We ran r2SCAN, with HSE06's ε∞ on olivine lithium iron(II) phosphate and found that its static dielectric constant is 8.3.